Computed values

r2SCAN ΔSCF on HSE06 geometries predicts that an O atom (bonded to 3 Hf at 2.03 to 2.19 Å; 3.1 Å from the defect's centre; 3.4 Å into the amorphous HfO2 from the interface) at an O vacancy with added H (charge +3; 5.1 Å into the amorphous HfO2 from the interface) in a stack of amorphous HfO₂ on an amorphous InGaZn₄O₇ substrate (remark: atoms' shifts narrowly missed their lab check; one small model of the interface; includes a wider rearrangement of the stack; atoms move off their sites; the passivant doesn't stay bonded at the defect; the defect has rebonded away from its first site) has a ΔEB(O 1s) relative to the same atom in the defect-free system of 0.90 eV.
HSE06 hybrid DFT gives substitutional carbon (C_O) with additional fluorine near the a-HfO₂/a-In₂O₃ heterointerface (6.4 Å into the amorphous In2O3 from interface 1) (remark: one site in one model; its depth differs with its charge) an integrated spin density in charge state +5 of 0.00 Bohr magnetons.
r2SCAN ΔSCF on HSE06 geometries gives an O atom (bonded to 2 Al at 1.68 to 1.74 Å with an angle of 125°; 2.1 Å from the defect's centre; 1.7 Å into the amorphous Al2O3 from the interface) at an O vacancy (charge +2; 0.5 Å into the amorphous Al2O3 from the interface) in a stack of amorphous Al₂O₃ on an amorphous SiO₂ substrate (remark: atoms' shifts narrowly missed their lab check; one small model of the interface; includes a wider rearrangement of the stack) a ΔEB(O 1s) relative to the same atom in the defect-free system of -1.48 eV.
rev-vdW-DF2 gives Al(CH₃)₃ on the Al-terminated (100) surface of RuAl precovered with 14.9 F/nm² (1.07 nm² cell) (remark: this method missed its lab check on clean surfaces; the surface itself rearranges) an energy of adsorption (negative = exothermic) of -0.78 eV.
DD-PBE0 on HSE06 geometries gives C on the Si site neighboring vanadium on the Si site in 4H-SiC (P6₃mc) (4H polytype, charge 0, spin 1/2, on the quasi-cubic site of Si and the quasi-cubic site of Si, about C1 symmetry, nucleus: Si with 4 C at 1.86 to 1.89 Å, 3.13 Å from the atom with the most spin) a local spin population from Voronoi analysis of 0.006 electrons.
HISS gives Cl on the O site in monoclinic ZrO₂ (on the O site with 3 Zr neighbours at a mean 2.09 Å, net spin 0 μB at charge +3 and 1 μB at charge +2, in a metastable form at charge +2) (remark: it has rearranged away from the named sites; the same atoms are lower as another defect; one charge is never the lowest (negative U); one vibration describes it poorly; from an extrapolated curve; such barriers missed their lab check, and real ones can be far lower) a classical electron-capture energy barrier from the crossing of the configuration-coordinate curves, initial charge +3 of 0.14 eV and a nonradiative electron capture barrier in the Marcus approximation, charge state +3 before capture of 0.15 eV.
rev-vdW-DF2 gives Ru(MeCp)2 adsorbed on Ru(0001) precovered with 7.5 O per nm² (1.59 nm² cell) a closest C(ads)–Ru(surf) contact of 2.30 Å, a closest H(ads)–Ru(surf) contact of 1.94 Å, a d_max(Ru-C) within the adsorbate of 2.22 Å, a longest C-C bond length in the adsorbate of 1.50 Å and an internal C-H bond length of the adsorbate of 1.16 Å.
DFT (PBEsol) predicts that the magnesium impurity atom on the (100) facet of Cu (Fm3̄m) (unreconstructed, with the step along [011], on the vicinal (9 -1 1) surface with terraces 11.4 Å wide, one Mg per 7.6 Å of step, with Mg in place of a top-layer Cu atom in the terrace's middle) (remark: converged only to about 0.04 eV) has a work function change relative to the clean surface of -0.18 eV.
DD-r2SCAN gives N on the O site neighboring N on the O site in monoclinic HfO₂ (P2₁/c) (on the O site with 3 Hf neighbours at a mean 2.08 Å and the O site with 3 Hf neighbours at a mean 2.08 Å, net spin 1 μB at charge +3 and 2 μB at charge +2, in a metastable form at charge +2) (remark: it has rearranged away from the named sites; such values missed their lab check) an emission linewidth at 0 K for electron capture by the +3 charge state of 0.55 eV.
HSE06 hybrid DFT gives interstitial O atom in the vicinity of the a-Al₂O₃/a-In₃GaZn₂O₈ interface (0.3 Å into the amorphous Al2O3 from interface 1, bonded to 3 Al at charge 0, bonded to 3 Al + 1 In at charge -2, Fermi level at the VBM of amorphous In3GaZn2O8, against O2 molecules) (remark: one site in one model; the defect moves or rebonds away from this site; not checked against measurements) a defect formation energy E_f for q = 0 of 1.12 eV.
PBEsol ΔSCF on r2SCAN+rVV10 geometries predicts that an O atom (in C5H7O2; bonded to C, and to Zn of the surface; one of 2 alike) of reacted acetylacetone (enol) (split into C5H7O2 (on Zn) and H (on O)) on adsorbate-free wurtzite-type ZnO(101̄0) (coverage 0.75 per nm²) (remark: not checked against measurements; other products may be lower) has an O 1s binding energy shift relative to O bonded to C in gas-phase acetylacetone of -0.41 eV.
HSE06 hybrid DFT gives interstitial Ga near the interface of amorphous SiO2 on amorphous InGaZnO4 (model 2) (0.5 Å into the amorphous InGaZnO4 from interface 2, bonded to 5 O at charge +3, bonded to 1 In + 3 O at charge +1, Fermi level at the VBM of amorphous InGaZnO4, against α-Ga) (remark: one site in one model; includes a wider rearrangement of the stack; not converged with the cell's size; a hybrid's energy for a metal is a doubtful reference; not checked against measurements) a defect formation energy E_f for q = +1 of -2.57 eV.
harmonic transition-state theory on RPBE//rev-vdW-DF2 predicts that the reaction Al(CH3CH(CH2)CH3)2* + Ni(tmeda)Cl2* → Al(CH3CH(CH2)CH3)2Cl* + Ni(tmeda)Cl* on Al-terminated NiAl(100) (tmeda: tetramethylethylenediamine) (remark: the saddle has no imaginary mode on a rigid slab; the barrier may be far too high, as the path may not begin at the reactant's lowest pose) has a log10 k_fwd (s⁻¹ per site, unit coverages) at 200 °C of 6.8, a log10 k_fwd (s⁻¹ per site, unit coverages) at 300 °C of 8.1, a log10 k_fwd (s⁻¹ per site, unit coverages) at 400 °C of 9.0 and a log10(k_rev/s⁻¹) at 300 °C, per site at unit coverages of 7.5.
DFT (PBEsol) predicts that the band of the C-N stretch of N bonded to C and Mo (mixed with the symmetric Mo-N stretch of N bonded to C and Mo; the highest in wavenumber of 3 such; one mode per cell) at the reacting site after the step Si-H* + Mo(NtBu)2(NMe2)2 → Si-Mo(NtBu)2(NMe2)* + HNMe2 on Si(100)-(2×1), with one H on each dimer atom (1.2 nm² cell) (remark: the product may have lower forms) has an average length of the stretching bonds of 1.443 Å.
optB88-vdW//rev-vdW-DF2 gives the surface reaction Al(C₂H₅)₃* + ZrF₄* → Al(C₂H₅)₃F* + ZrF₃* on an Al-terminated (110) slab of D0_23 ZrAl₃ (remark: this method puts whole depositions too far uphill) a reaction energy with each species adsorbed separately of 0.60 eV.
rev-vdW-DF2 predicts that the reaction Rh(C2H4)2(Cp)* → Rh(C2H4)2* + (Cp)* on Rh(111) precovered with 10.2 O per nm² (1.57 nm² cell) (remark: this method missed its lab check on clean surfaces' barriers; the barrier may be too high, as the path starts above the reactants' lowest state; DFT didn't follow the whole path) has an energy of the activated complex relative to the reactant in the gas phase of 0.31 eV.